DFT results

FeIr3 (Pmm2, orthorhombic) was studied in r²SCAN, where its magnetisation μ0M in r2SCAN equals 0.00 T.
Within r²SCAN, Ba2FeO6Os (Fm-3m, cubic) is found to have a magnetisation μ0M in r2SCAN of 0.00 T.
Within r²SCAN, Sr2MnZrO6 (Fm-3m) is found to have a magnetisation μ0M in r2SCAN of 0.00 T.
Within r²SCAN, Cl6LiMnW (P312, trigonal) is found to have a magnetisation μ0M in r2SCAN of 0.11 T.
AgCs2F6Fe (P4/mmm, tetragonal) was studied in r²SCAN, where its magnetisation μ0M in r2SCAN equals 0.00 T.
CeCrO6Os (P-31c, trigonal) was studied in r²SCAN, where its magnetisation μ0M in r2SCAN equals 0.00 T.
rubidium iron tetrafluoride (RbFeF4) (P4/mbm, tetragonal) was studied in r²SCAN, where its magnetisation μ0M in r2SCAN equals 0.00 T.